Computed values

| compound | case | method | remark | result |
|---|---|---|---|---|
| dangling bond on a Si atom bonded to three Si, with added NH₂, near the interface of HfO₂ on Si(001) | depth 0.7 Å in the Si, lower (001) face against HfO₂, interface 2 | HSE06 | one site in one model; the site was built around H, so may be tight; a lower structure may be missing; the passivant also bonds to other atoms; its depth differs with its charge; not checked against measurements | ΔE_pass vs. N₂ and H₂ molecules, Fermi level at the Si midgap (exothermic < 0) -2.76 eV; ΔE_rxn for passivation (NH₃ in, 1/2 H₂ out, E_F at Si midgap, neg. = exothermic) -1.65 eV |
| O vacancy decorated with NH near the interface of amorphous La₂O₃ on amorphous SiO₂ | within non-crystalline La₂O₃, 1.8 Å from interface no. 1 | HISS | one site in one model; the defect moves or rebonds away from this site; a lower structure may be missing; the passivant doesn't stay bonded at the defect; includes a wider rearrangement of the stack; an unsure charge correction; not checked against measurements | reaction energy for passivation with N₂ and H₂ molecules as sources and sinks of atoms (negative if exothermic), E_F at mid-gap of amorphous La₂O₃ 0.75 eV; passivation reaction energy ΔE (reactant NH₃, product H₂, negative if exothermic), E_F at amorphous La₂O₃ midgap 1.98 eV |
| O vacancy with added NH near the interface of nitrided SiO2 on the polar faces of 4H-SiC | 0.9 Å deep in nitrided amorphous SiO₂, counted from interface 1 (Si face (0001) of 4H-SiC) | HISS | one site in one model; the passivant doesn't stay bonded at the defect; includes a wider rearrangement of the stack; not checked against measurements | passivation reaction energy (negative if exothermic) exchanging atoms with N2 molecules and H2 molecules (Fermi level at mid-gap of 4H-SiC) -3.37 eV; passivation reaction energy (negative if exothermic) from NH3, releasing H2 (Fermi level at mid-gap of 4H-SiC) -2.14 eV |